triclinic ordered GeSe₀.₇₅S₀.₂₅ (P1̄), Mg at an interstitial site, ordered alloy, at the chemical-potential limit that minimizes the defect formation energy, μ_Mg = -2.93 eV referenced to the element by r2SCAN+rVV10 with HSE06 band edges (remark: a lower state may be missing; not checked against measurements) → E_form at the VBM (q = +2) 1.49 eV, E_form at the VBM (q = +1) 2.36 eV, defect formation energy E^f for a mid-gap Fermi level 2.94 eV
B-Ta₂O₅ (C2/c), substitutional B impurity at the O site, 2-coordinate 8f site with Ta neighbors at d_mean = 1.92 Å, in the growth limit that most favors the defect, μ_B = -0.82 eV and μ_O = -3.95 eV taking the pure elements as zero by r2SCAN with HSE06 band edges (remark: an unsure finite-size correction; not checked against measurements) → E_form at the VBM (q = +5) -14.47 eV, defect formation energy E^f for a mid-gap Fermi level -2.62 eV
orthorhombic Si₂CN₄ (Aea2), substitutional Ag impurity at the C site, at chemical potentials of 0 eV (Ag) and 0 eV (C) with respect to the elemental reference phases by r2SCAN with HSE06 band edges (remark: the host itself is unstable; the chemical potentials are unsure; not converged with the cell's size; an unsure finite-size correction; not checked against measurements) → E_form at the VBM (q = -3) 15.96 eV
cubic ordered In₀.₇₅Al₀.₂₅As (P4̄3m), substitutional Ir impurity at the Al site, ordered phase of the alloy, optimal growth conditions for incorporation, chemical potentials of -1.1 eV (Ir) and -0.93 eV (Al) relative to their elemental references by r2SCAN+rVV10 with HSE06 band edges (remark: not checked against measurements) → E_form at the VBM (q = +2) 2.08 eV, E_form at the VBM (q = +1) 2.42 eV, E_form at the VBM (q = 0) 3.10 eV, E_form at the VBM (q = -1) 4.05 eV, defect formation energy E^f for a mid-gap Fermi level 2.94 eV